Calculated properties

Compound, Space group, Case, Method, Remark, Result
monoclinic SrMgCdP2, P21/c, -, DFT-PBEsol, -, net spin moment 0.00 μB per atom
orthorhombic SmNi4P2, Pnnm, -, DFT (LDA), -, mass per unit volume 8.42 g/cm³; DOS at the Fermi level 0.63 per eV per atom
rhombohedral ZnNiO2, R-3m, -, r2SCAN+U, -, theoretical energy band gap 2.27 eV
orthorhombic MgCuGa2, Pnma, (110)-oriented surface, DFT-r2SCAN, -, work function φ 4.15 eV
orthorhombic NdTaO4, I222, -, DFT-r2SCAN, 4f moments left out, net spin moment 0.00 μB per atom
triclinic Bi3HfGe5BO18, P1, -, r2SCANh, -, volume 13.7 A^3/atom
Na3C7H2, P321, -, DFT-HSE06, -, theoretical energy band gap 0.00 eV
orthorhombic ordered RbCdBr0.5Cl2.5, Pmc21, -, r2SCAN+rVV10, -, volume 27.9 A^3/atom